* β-silicon carbide, C–N complex (C_{Si}–N_{C}), 3C structure, 0 charge state, C3v site symmetry: HSE06 at r²SCAN's lattice mean distance from C to 3 C neighbours (for the defect's C) 1.568 Å, mean distance from N to 3 Si neighbours (for the defect's N) 1.774 Å
* pristine Pt(111), Cl atom (in AlCl2; bonded to Al, and to Pt of the surface) of the adsorbed product of the step AlCl3 → AlCl2* + Cl*, coverage = 0.94/nm2: PBEsol ΔSCF on r²SCAN+rVV10 geometries (remark: not checked against measurements; the program warned about the relaxation's electronic state; the product may have lower forms) core-level Cl 2p3/2 binding-energy shift (relative to Cl bonded to Al in gaseous AlCl3, after adding the adsorbate-free surface's work function) -2.45 eV
* TS2 of the OH⁻-mediated Si-O bond cleavage with N(CH3)4⁺ in water for the SiO2 model cluster Si(OSiH3)(OH)F-OSiH3, 3 further explicit waters, etchant at 1 mol/L, its parts already together, associative path; at this point: Si-O breaks: B3LYP-D4/C-PCM Si-O distance (bond to the leaving group) 2.384 Å, magnitude of the imaginary frequency 153 cm-1
* transition state for the gas-phase protolysis reaction GeH3OH + H2O → GeH2(OH)2 + H2, on the singlet potential energy surface: ωB97X-D3(BJ) Ge-H distance (breaking bond) 1.90 Å, Ge-H Mayer bond order (breaking bond) 0.50, H-O distance (breaking bond) 1.15 Å, H-O Mayer bond order (breaking bond) 0.52, Ge-O distance (forming bond) 2.01 Å, Ge-O Mayer bond order (forming bond) 0.55
* Ni adatom on freestanding monolayer 2H-WSe2 under 4% biaxial tensile strain: rev-vdW-DF2 (remark: the same atoms are lower as another defect; not checked against measurements) formation energy when neutral (from fcc Ni) 1.88 eV
* monoclinic HfO2 (P21/c), Si on Hf's site next to Sn on Hf's site, charge -1, spin 1/2, about C1 symmetry, nucleus: Sn with 6 O at 2.05 to 2.44 Å, part of the defect and with the most spin: DD-PBE0 on HSE06 geometries (remark: this charge is never the stable one) net spin on the atom (in its Voronoi cell) 0.410 electrons
* clean (111) face of Y2O3 in the bixbyite structure, etch step *OH + *OH → *O + H2O(g) (H2O forming from OH and a neighbouring OH; once the site has reacted with 2 HBr), in-plane cell area of 1.94 nm²: RPBE//r²SCAN+rVV10 (remark: not checked against measurements; other bonds change too; the initial surface may have a lower form) reaction energy (to the separated products, at the best site found) 2.41 eV
* a-SiO2 (4.1 F/nm²), N atom (in C8H24MoN4; bonded to 2 C and Mo; one of 3 alike) of reacted Mo(NMe2)4 (inserted into a surface Si-O bond), coverage = 0.69/nm2: HSE06 ΔSCF on r²SCAN+rVV10 geometries (remark: not checked against measurements; one small patch, and a learned potential made the glass; the surface is metastable, as it has a lower form; other products may be lower) core-level N 1s binding-energy shift (relative to N bonded to 2 C and Mo in gaseous Mo(NMe2)4) 0.03 eV